First-principles data

sulfur at the Σ11 [1-10](332) symmetrical tilt grain boundary in body-centered cubic molybdenum, 1.07 solute atoms per nm²; RPBE (remark: the same calculation in r2SCAN missed its lab check); segregation energy from its most stable site in bulk Mo (negative if bound) (most stable site): -1.96 eV